Calculated properties

## the reaction CH2C(CH2)CH2O* → CH2C(CH2)CHO* + H* on Ru(0001)
RPBE//rev-vdW-DF2 results
energy barrier for the surface reaction from the adsorbed initial state: 0.31 eV

## dissociation step *CHC → *CH + *C on the (111) facet of Mo
rev-vdW-DF2 results
remark: this method missed its lab check
energy barrier for the surface reaction from the adsorbed initial state: 1.37 eV